According to r2SCAN+rVV10, a single Cu adatom on Cu(100) with In in a quarter of its top layer (remark: this method missed its lab check on metal adatoms; the added element's arrangement is assumed; one such structure, met by chance) has an atomic adsorption energy with respect to the isolated atom, once incorporated into or reconstructing the surface of -3.321 eV.
According to HSE06 on r2SCAN geometries, an In atom (bonded to 6 O; 2.83 Å from the defect) at interstitial H (charge +1; as a hydroxyl; nearest metals Ga at 2.3 Å, Zn at 2.6 Å, In at 2.8 Å, In at 2.9 Å and In at 3.0 Å) in amorphous InGaZnO4 (remark: such values missed their lab check, which had only other elements; a learned potential made the glass; includes a lasting rearrangement of the glass) has a ¹¹⁵In quadrupole coupling C_Q (eQV_zz/h) of 185 MHz.
At the DFT (r2SCAN) level, an O atom (bonded to 3 Ga at 1.86 to 2.02 Å) in amorphous Ga2O3 (defect-free, quenched sample 1) (remark: such values missed their lab check; a learned potential made the glass) shows a ¹⁷O NMR quadrupolar coupling parameter C_Q of 4.28 MHz and a quadrupole asymmetry parameter η of 0.38.
According to DFT (PBEsol), N diffusion along the (10-11)[1-210] symmetric tilt grain boundary in hcp Ru (remark: the same calculation in r2SCAN missed its lab check) has a Q = E_f + Em along [1-210] (E_f = 0 if no defect must form) of 0.96 eV, a Q = E_f + Em along [10-1-2] (E_f = 0 if no defect must form) of 1.76 eV, an activation energy in the easiest direction minus the bulk value of -0.10 eV and a ΔQ + E_seg for the direction of lowest activation energy, with ΔQ = Qgb − Q_bulk of -0.81 eV.
At the hybrid DFT (HSE06) level, interstitial H next to interstitial H in 3C-SiC in F-43m (in its lowest form at each charge) (remark: not checked against measurements) shows a lowest eigenvalue of the elastic dipole tensor in charge state 0 (positive for lattice expansion) of 7.3 eV, a P2 (q = 0), elastic dipole tensor eigenvalue with P1 ≤ P2 ≤ P3 (positive for expansion) of 8.5 eV and a maximum eigenvalue of the elastic dipole tensor Pij for q = 0 (positive = expansive) of 19.8 eV.
At the RPBE on r2SCAN geometries level, Na migration by the vacancy mechanism in CoSi2 in Fm-3m (on Si's site, paired with a vacancy of Si) (remark: not checked against measurements; activation energies built on it missed their lab check) shows a migration barrier in all three dimensions of 2.48 eV and a maximum saddle-point energy of the dopant-moving jumps, with the lowest dopant–vacancy pair as zero of 2.53 eV.
At the rev-vdW-DF2//r2SCAN+rVV10 level, the reaction O-BCl2* + H → O-BCl* + HCl (ligand's removal by a hydrogen atom; following O-H* + BCl3 → O-BCl2* + HCl; the grafted B is bonded to one O of the surface) on α-cristobalite SiO2(101) surface with a single-silanol density of 4.9 nm⁻² (cell cross-section 1.63 nm² parallel to the surface) (remark: not checked against measurements) shows a binding energy before reaction (negative if bound) of -0.08 eV, a reaction energy ΔE, separated reactants → separated products of 0.53 eV, an E_rxn with the gaseous product still adsorbed, relative to the separated reactants of 0.14 eV and an E_des of the gaseous product of 0.39 eV.
At the PBEsol on rescaled r2SCAN geometries level, O_i in tungsten monocarbide (WC) in P-6m2, No. 187 (ground-state configuration, O adjacent to 3 W and 6 C, for H2O reacting to give dissolved O and free H2) (remark: not checked against measurements) shows an E_sol (no ZPE) of 4.73 eV and a dissolution energy with r2SCAN zero-point correction of 4.57 eV.
At the PBEsol on HSE06 geometries level, C on Al's site next to interstitial H in alpha-Al2O3 in R-3c (charge -1, spin 1/2, about C1 symmetry, nucleus: Al with 6 O at 1.83 to 2.02 Å, 2.94 Å from the atom with the most spin) (remark: this charge is never the stable one) shows an e²qQ/h of ²⁷Al of 7.96 MHz and a Voronoi spin population of the atom of 0.002 electrons.
At the r2SCAN+rVV10 level, polar Pca2₁ HfO2 containing Sc on 6.25% of cation sites together with compensating O-site vacancies on 1.56% of O sites ((001) film, εxx = εyy = -1%, single SQS cell (Hf30Sc2O63)) shows an average Bader charge of Sc of 2.11 e, an average Bader charge of Hf of 2.73 e and an average Bader charge of O of -1.36 e.
According to ωB97M(2)//PBE0-D3(BJ), the gas-phase reaction BMe2(NHEt) → BHMe2 + HN=CHMe (remark: not checked against measurements) has a ΔH‡ (298 K), one step of 231.4 kJ/mol.
At the DFT (r2SCAN) level, indium diffusing by the vacancy mechanism in titanium trialuminide (TiAl3) in I4/mmm, No. 139 (on the Al sublattice, in a pair with one Al vacancy) (remark: this method missed its lab check; an upper bound) shows an Ea for diffusion at constant cv of 0.79 eV.
At the ωB97M-V/C-PCM//B3LYP-D4 level, Si–Ge bond cleavage in SiH(GeH3)F-GeH3 (a cluster model of SiGe) by HF in aqueous solution (associative attack at 1 molar etchant, with 3 more water molecules included explicitly) (remark: this method missed its lab check; the change with temperature is unreliable; ωB97M-V's barriers for Ge and SiGe are far above those from measured etch rates) shows a lg(k/s⁻¹) per bond from Eyring theory at 80 °C and c(etchant) = 1 mol/L of -3.4.
According to RPBE//rev-vdW-DF2, CH3C(N)NCH(CH)CH2* dissociation into CH3C(N)N* and CH2CHCH* on the Al/Co-terminated CoAl(110) surface (remark: not checked against measurements) has a reaction energy relative to isolated adsorbed species, without coadsorbate interactions of -0.61 eV.
At the rev-vdW-DF2 level, the band of the O-H stretch of OH bonded to Ge (the higher in wavenumber of 2 such; one mode per cell) at the reacting site after the step O-H* + HfCl4 → O-HfCl3* + HCl on Ge(100)-(2×1) with 0.5 ML OH and 0.5 ML H (one of each on every dimer, OH all on one side of the row) (cell covering 1.3 square nanometres) (remark: not checked against measurements; the product may have lower forms) shows a surface-normal component of the infrared intensity per cell of 18 km/mol.
At the ωB97M-V//ωB97X-D3(BJ) level, gaseous AlCl2(NMe2) (name: dichloro(dimethylamido)aluminium) shows a N 2p component of the MO emptied upon vertical ionization of 70 %, a H 1s component of the MO emptied upon vertical ionization of 18 %, a C 2p component of the MO emptied upon vertical ionization of 4 % and a root-mean-square orbital radius r_rms of the electron removed by vertical ionization of 1.5 Å.
At the detailed balance with unit sticking on optB88-vdW//rev-vdW-DF2 level, MoO2I2 on Si-terminated Mo3Si(110) (remark: the same calculation in rev-vdW-DF2 missed its lab check on binding energies) shows a desorption rate constant at 200 °C, log10(k/s⁻¹) of -21.4, a desorption rate constant at 300 °C, log10(k/s⁻¹) of -14.4 and a desorption rate constant at 400 °C, log10(k/s⁻¹) of -9.5.
According to DFT (PBEsol), HfO2:(La,Ta) in the polar Pca2₁ phase, on 3.12% and 3.12% of cation sites respectively (stress-free, one Hf30LaTaO64 SQS, monodomain, 1 = long axis, 3 = polarization direction with fluorite as the nonpolar reference) (remark: not checked against measurements) has a stiffness tensor element c44 of 89 GPa, a stiffness tensor element c55 of 88 GPa and a stiffness tensor element c66 of 128 GPa.
At the HSE06 on r2SCAN geometries level, an O atom (bonded to 1 In, 2 Ga and 1 Zn; to 2 In and 2 Ga without the defect; 3.55 Å from the defect) at interstitial H (charge -1; as a hydroxyl; nearest metals Ga at 2.4 Å, Ga at 2.7 Å, In at 2.7 Å, Ga at 2.8 Å and Ga at 3.1 Å) in amorphous In-Ga-Zn-O (In:Ga:Zn = 2:1:1) (remark: such values missed their lab check; a learned potential made the glass; the structure isn't a minimum in HSE06; it may ionize in a larger cell; metals trap two of the electrons, and in HSE06 such forms are almost never as stable as charge +1; the sign means little, as η is near 1) shows a ¹⁷O NMR quadrupolar coupling parameter C_Q of 3.88 MHz.
At the ωB97X-D3(BJ) level, gaseous TaF3Cl (name: chlorotrifluorotantalum) shows a Hirshfeld charge q(Ta) of 0.81 e, a Hirshfeld partial charge on each fluorine atom of -0.22 e, a Hirshfeld charge q(Cl) of -0.15 e, a Hirshfeld Nα − Nβ for the Ta atom of 0.86, a Hirshfeld spin population on each F atom of 0.03 and a Hirshfeld Nα − Nβ for the Cl atom of 0.05.
At the DFT (r2SCAN) level, fluorine interstitial defect in amorphous In-Ga-Zn oxide of metal composition In:Ga:Zn = 3:2:1 (at a site where it rests at charge -1 as a fluoride ion, with F bonded to In at 2.11 Å, Zn at 2.23 Å, In at 2.28 Å, Zn at 2.37 Å, Fermi level at the conduction band minimum, against ½F2) (remark: a learned potential made the glass; not checked against measurements; one site in one model) shows an E_form, charge state -1 of -2.53 eV.
At the scalar-relativistic r2SCAN level, an isolated system of one neutral silicon atom and one neutral lutetium atom (minimum-energy electronic state among those found) shows an E(HOMO) at a distance of 1.2 Å of -3.77 eV, an E(HOMO) at a distance of 1.3 Å of -3.84 eV, an E(HOMO) at a distance of 1.4 Å of -3.92 eV, an E(HOMO) at a distance of 1.5 Å of -4.00 eV, an E(HOMO) at a distance of 1.6 Å of -4.10 eV and an E(HOMO) at a distance of 1.8 Å of -4.36 eV.
According to ωB97M-V//ωB97X-D3(BJ), gaseous HfI3 (name: hafnium triiodide) (remark: not checked against measurements; a ground state's spin is unsure; spin-contaminated; probably a little low, as the bonds to iodine come out too short) has a vertical detachment energy of the anion of 1.66 eV.
According to DFT (r2SCAN), N on O's site in amorphous In-Ga-Zn oxide (In:Ga:Zn = 3:1:1) (charge 0, with N bonded to Zn at 1.89 Å, Zn at 1.96 Å, In at 2.14 Å) (remark: a learned potential made the glass) has a Bader charge on that N atom of -1.12 e.
According to HISS, Ru_Zr in baddeleyite (zirconium oxide) (N↑ − N↓ equivalent to 2 μB at q = +2 and 3 μB at q = +1) (remark: the spin is unsure; a lower electronic state was found; such values missed their lab check) has a full width at half maximum of the emission band at 0 K for electron capture at charge +2 of 0.59 eV.
According to r2SCAN+rVV10, the band of the N-H stretch of hydrogen-bonded NH bonded to three Al (one mode per cell) at the reacting site after the step N-H* + Hf(NEtMe)4 → N-Hf(NEtMe)3* + HNEtMe on saturated AlN(10-10) with one Al–NH2 bond per topmost Al and one N–H bond per topmost N (cell covering 0.9 square nanometres) (remark: noisy force constants; the product may have lower forms) has a harmonic frequency of 3197 cm^-1 and a ν̃_harm with H replaced by ²H of 2335 cm^-1.
At the scalar-relativistic r2SCAN level, an isolated system of one neutral magnesium atom and one neutral argon atom (lowest-lying state found, measured from the free-atom dissociation limit) (remark: not checked against measurements) shows an interatomic potential at 0.4 Å of 1055.1 eV, an interatomic potential at 0.45 Å of 784.9 eV, an interatomic potential at 0.5 Å of 579.6 eV, an interatomic potential at 0.6 Å of 332.4 eV, an interatomic potential at 0.7 Å of 205.5 eV and an interatomic potential at 0.8 Å of 135.7 eV.
According to rev-vdW-DF2 on r2SCAN+rVV10 geometries, the reaction Si-N + NH3 → Si-NH2 + H-N of one molecule with one Si-N bond in H-containing amorphous SiOCN (11 at.% H, simulated as Si40O40N18C10H14) (min. found across such bonds) (remark: barely checked against measurements; the glass is a bond-switching model; probably about 0.2 eV too low, to judge by coupled cluster on molecules) has a reaction barrier measured from the free molecule and the empty glass of 0.48 eV.
At the PBE0-D3(BJ) on r2SCAN+rVV10 geometries level, the reaction Ca-O + H2O → Ca-OH + H-O of one molecule with one Ca-O bond in amorphous CaMgSi2O6 (at one 2.45 Å bond picked for a low transition state and for a low product, with the attacked Ca bonded to 5 O, and the leaving O to 1 Si, 1 Mg and 1 Ca at angles of 98° and 137° to the bond) (remark: the same calculation in r2SCAN+rVV10 missed its lab check on reaction energies; a learned potential made the glass; other bonds change too; the search is unsure in glasses with a metal) shows a net reaction energy E_rxn (reference: molecule in vacuum and empty glass matrix, negative values favorable) of -1.07 eV.
At the transition-state theory on rev-vdW-DF2//r2SCAN+rVV10 level, the reaction [C4H7O]* + MoO2Cl2 → Cl* + [C4H7O]MoO2Cl* at a full inhibitor layer of butanal (bound by butanal → C4H7O* + ½ H2; 4.0 per nm²) on clean W(110) surface (at a gas pressure of 10 Pa, in a 1.48 nm² simulation cell) (remark: not checked against measurements; a higher saddle may lie on the way; the product can fall back, so it assumes a further step that takes 1 s; with estimated vibrations) shows a log10 of the net turnover frequency in s⁻¹ at 250 °C, neglecting competing reactions of -5.5, a log10 of the net turnover frequency in s⁻¹ at 400 °C, neglecting competing reactions of -7.4 and a log10 of the net turnover frequency in s⁻¹ at 550 °C, neglecting competing reactions of -8.6.
According to scalar-relativistic r2SCAN, an isolated pair of neutral B and Br atoms (lowest electronic state found, spin-unrestricted) has an excess of α over β electrons at an interatomic distance of 0.4 Å of 2, an excess of α over β electrons at an interatomic distance of 0.45 Å of 2, an excess of α over β electrons at an interatomic distance of 0.5 Å of 2, an excess of α over β electrons at an interatomic distance of 0.6 Å of 2, an excess of α over β electrons at an interatomic distance of 0.7 Å of 2 and an excess of α over β electrons at an interatomic distance of 0.8 Å of 0.00.
According to RPBE//rev-vdW-DF2, TiBr2 in P-3m1 (remark: not checked against measurements; has imaginary modes; open d shells are described poorly without a U) has a ΔEf (from solid Ti and Br₂ gas) of -1.0 eV per atom.